First-principles data

vdW-DF3-opt2 gives a neutral N vacancy (site 3 of 3) in Sc6N5 in C2/m (33-atom cell) an average DOS within approximately ±0.4 eV of the Fermi level of 0.301 states/eV per atom. DFT-HSE06 gives Sc6PtBi2 in P31m an average DOS within approximately ±0.4 eV of the Fermi level of 0.845 states/eV per atom. DFT-r2SCAN gives Nb substituting for Ti in Ti2AlN in P63/mmc (1 in 16) an average DOS within approximately ±0.4 eV of the Fermi level of 0.414 states/eV per atom. DFT-PBEsol gives zirconium at the lanthanum position (site 1 of 2) in LaAlGe in P63/mmc (1/12 substitution) an average DOS within approximately ±0.4 eV of the Fermi level of 0.396 states/eV per atom. DFT-r2SCAN predicts that molybdenum at the vanadium position (8-fold site) in V5W4 in I4/mmm (1/15 substitution) has an average DOS within approximately ±0.4 eV of the Fermi level of 0.961 states/eV per atom. DFT-HSE06 predicts that neutral antisite niobium on the nickel sublattice in NbNi2Si2 in I4/mmm (supercell of 25 atoms) has an average DOS within approximately ±0.4 eV of the Fermi level of 0.301 states/eV per atom. vdW-DF3-opt2 gives a neutral Au-on-Pd antisite (4-fold site) in La2Pd3AuP4 in P-4m2 (40-atom cell) an average DOS within approximately ±0.4 eV of the Fermi level of 0.343 states/eV per atom. DFT-PBEsol gives TaNb2CN2 in P3m1 an average DOS within approximately ±0.4 eV of the Fermi level of 0.315 states/eV per atom. DFT-r2SCAN gives Mo4AlGeC2 in P-6m2 an average DOS within approximately ±0.4 eV of the Fermi level of 0.565 states/eV per atom. M11-L gives PtAl4Si in P4/mmm an average DOS within approximately ±0.4 eV of the Fermi level of 0.287 states/eV per atom. DFT-HSE06 gives indium at the tin position (next to 1 Ge and 3 Sn) in Sn2GeSi in P63mc (1/16 substitution) (remark: doubtful) an average DOS within approximately ±0.4 eV of the Fermi level of 0.119 states/eV per atom. MS1 gives Hf4InTe8 in R-3m an average DOS within approximately ±0.4 eV of the Fermi level of 0.336 states/eV per atom.